DD-RSH-CAM predicts that a Sr-on-Zr substitution (SrZr) in ordered Hf0.5Zr0.5O2 (space group #2) (an ordered alloy) has a minimum Sr–O interatomic distance in charge state +1 of 2.25 Å, a displacement of Sr from the lattice site in charge state +1 of 0.25 Å, a minimum Sr–O interatomic distance in charge state 0 of 2.27 Å, a displacement of Sr from the lattice site in charge state 0 of 0.19 Å, a minimum Sr–O interatomic distance in charge state -2 of 2.27 Å and a displacement of Sr from the lattice site in charge state -2 of 0.10 Å.